DFT results

C4N5Se3 (P-1), +1% biaxial strain in the (001) plane | r²SCAN+D3(BJ) | longest center-to-vertex distance in the C coordination polyhedron: 1.463 Å | relative change in the (001) interplanar spacing: -0.729 %
As2SnTeSe4 (P1) | GGA-PBEsol (remark: doubtful) | average electron effective mass: 0.57 m0
K2CuAuCl6 (I4/mmm) | HSE06 | calculated VBM–CBM gap: 1.23 eV
Fe5Ga4Si (P4/mmm) | PET-OMat-S (machine-learned potential) | E_f: -0.13 eV per atom
Ta3Cr2Mo4 (P-3m1), +2.25% uniaxial strain along [1-100], other dimensions held | HSE06 | calculated VBM–CBM gap: 0.00 eV
Ti10Mn8FeCu (I4/mmm) | MACE-MPA-0 (machine-learned potential) | second-order elastic constant C44: 51.63 GPa | isotropic Poisson ratio (VRH): 0.322 | longitudinal sound speed in the polycrystalline material: 6.188 km/s | transverse elastic wave velocity in the polycrystal: 3.171 km/s | Debye temperature (elastic): 446.3 K
AuCuFe2O4 (P-6m2), on the lattice of AgCuFe2O4 | PBEsol+DMFT (remark: doubtful: a control may not isolate what it is meant to, or may not be quite as described) | largest paramagnetic-state d-shell local moment at long times: 4.704 Bohr magnetons | largest instantaneous d-shell magnetic moment: 4.732 Bohr magnetons
Rb2AuTlF6 (Fm-3m) | r²SCAN | ρ_calc: 6.048 g/cm^3 | mean nearest-neighbour distance: 2.423 Å | a-axis length: 9.100 Å
Na2VS2F (C2/m), +2.25% shear strain between [010] and [100] | HSE06 (remark: doubtful: the result may have an error that comes from the set-up or the analysis) | maximum local spin moment: 1.817 Bohr magnetons
MnNi4 (I4/m) | PBEsol+DMFT | largest paramagnetic-state d-shell local moment at long times: 3.347 Bohr magnetons | largest instantaneous d-shell magnetic moment: 3.547 Bohr magnetons
ScBN2 (Aem2) | rev-vdW-DF2 | E_f: -1.35 eV per atom
Mn3ZnSeTe3 (P3m1), on the lattice of Cd3ZnSeTe3 | GGA-PBEsol | maximum local spin moment: 4.385 Bohr magnetons | median optical transition energy: 3.860 eV
NaSnCl3 (Pm) | HSE06 | calculated VBM–CBM gap: 3.92 eV
TiMo (C2/m) | r²SCAN+SOC | E_f: -0.11 eV per atom
NbSn3SSe7 (P3m1) | rVV10 | second-order elastic constant C33: 38.11 GPa | second-order elastic constant C44: 10.02 GPa | isotropic Poisson ratio (VRH): 0.273
Pb5SnTe6 (C2/m) | r²SCAN | hole effective mass (harmonic mean over directions): 0.116 m0
W2Pt2AlCu (P21/m) | r²SCAN | d_min(W–first shell): 2.715 Å
LiYbO2 (R-3m) | HSEsol | average electron effective mass: 0.73 m0
Ta2Pd3Au4 (C2/m) | r²SCAN-L (remark: doubtful: it includes the strain energy of another functional's geometry) | E_f: -0.18 eV per atom
TiMo3S2Te6 (P3m1) | MVS | average DOS within approximately ±0.4 eV of the Fermi level: 0.242 states/eV per atom
Ca3In (Cmcm) | MACE-MPA-0 (machine-learned potential) | V/N: 35.8 Å³ per atom
ordered Cd0.8Zn0.2S (I-4m2) | BEEF-vdW (remark: doubtful) | absorption index k at 589 nm: 0.262
HgPbSe2 (P-4m2) | r²SCAN | calculated VBM–CBM gap: 0.38 eV
TiCrIrZn (F-43m), -1% uniaxial strain along [001] | r²SCAN-L | V/N: 14.2 Å³ per atom